formula & case & functional & remark & energy of the transition state with respect to the separated reactants [eV] & reaction barrier from the adsorbed state [eV] & ETS(inhibited) − ETS(uninhibited), each at its best site [eV] & energy of the adsorbed products relative to the separated reactants [eV] & reaction energy from the separated reactants to the separated products [eV] \\
\hline
amorphous Si3N4 with surface densities of 4.3 NH2 and 4.3 NH per nm² & reaction N-H* + MoF6 → N-MoF5* + HF at a full inhibitor layer of acetic acid (bound by AcOH + NH2* → C2H3O2* + NH3; 4.3 per nm²), simulation cell cross-section 1.16 nm² & optB88-vdW//r²SCAN+rVV10 & not checked against measurements; its edge-sharing tetrahedra may be unusually reactive; one patch of a glass that a learned potential made; the slab has a lower form & 0.55 & 1.25 & 1.07 & -0.78 & -0.30 \\